Calculated properties

Within r2SCAN+rVV10, Na₂AuSb (Cmcm, orthorhombic) is found to have a ρ_calc of 6.03 g/cm^3, an energy above the lowest-energy combination of other phases of -45 meV atom⁻¹ and a cohesive energy of 2.73 eV/atom.
Within r2SCAN+rVV10, Bi₇AuAs₈S₂₄ (P1, triclinic) is found to have a ρ_calc of 5.27 g/cm^3, an energy above the lowest-energy combination of other phases of 67 meV atom⁻¹ and a cohesive energy of 3.22 eV/atom.
Within r2SCAN, Zr5Sb3 (P63/mcm) is found to have a ρ_calc of 7.55 g/cm^3, an energy above the lowest-energy combination of other phases of 21 meV atom⁻¹, a cohesive energy of 5.28 eV/atom and a total DOS at the Fermi energy of 0.69 per eV per atom.
Within r2SCAN, WRh₃ (P6₃/mmc, hexagonal) is found to have a ρ_calc of 14.56 g/cm^3, an energy above the lowest-energy combination of other phases of -47 meV atom⁻¹, a cohesive energy of 6.35 eV/atom and a total DOS at the Fermi energy of 0.77 per eV per atom.
HoCuTeS (P3m1, trigonal) was studied in r2SCAN+rVV10, where its ρ_calc equals 6.76 g/cm^3 and its energy above the lowest-energy combination of other phases equals 64 meV atom⁻¹.
Within r2SCAN, Ho₃Ag₄Sn₄ (Immm, orthorhombic) is found to have a ρ_calc of 9.24 g/cm^3, an energy above the lowest-energy combination of other phases of 17 meV atom⁻¹ and a total DOS at the Fermi energy of 0.21 per eV per atom.
Sr₃(AsO₄)₂ (strontium orthoarsenate) (R-3m, rhombohedral) was studied in r2SCAN, where its ρ_calc equals 4.96 g/cm^3, its energy above the lowest-energy combination of other phases equals -162 meV atom⁻¹ and its cohesive energy equals 5.12 eV/atom.
AlSbO₄ (aluminum antimonate) (Cmmm, orthorhombic) was studied in r2SCAN, where its ρ_calc equals 5.77 g/cm^3, its energy above the lowest-energy combination of other phases equals 8 meV atom⁻¹ and its cohesive energy equals 5.22 eV/atom.